Computed values

BaAg2GeTe4 (space group I222) by r2SCAN+rVV10 → elastic constant C11 78.1 GPa, elastic constant C12 32.9 GPa, elastic constant C13 22.8 GPa, elastic constant C22 34.7 GPa, elastic constant C23 18.4 GPa, elastic constant C33 36.9 GPa
C2H3N3O4SZn (space group P-1) by r2SCAN+rVV10 → elastic constant C24 6.9 GPa, elastic constant C25 -1.0 GPa, elastic constant C26 17.6 GPa, elastic constant C34 11.0 GPa, elastic constant C35 -2.7 GPa, elastic constant C36 -4.0 GPa